First-principles data

formula	symmetry	functional	valence spin splitting [meV]	valence spin splitting coefficient α [eV Å]	conduction spin splitting [meV]	conduction spin splitting coefficient α [eV Å]
Cd3In2F8	C2/m	r2SCAN+SOC	0.00	0.00	0.00	0.00
C10H14Br2Ru	No. 2	r2SCAN+SOC	0.00	0.00	0.00	0.00